{"compound": "InAlO2", "space_group": "R-3m", "method": "SevenNet-l3i5 (machine-learned potential)", "C11 [GPa]": 225.1, "C12 [GPa]": 76.28, "C13 [GPa]": 52.17, "C33 [GPa]": 303.6, "C44 [GPa]": -15.63}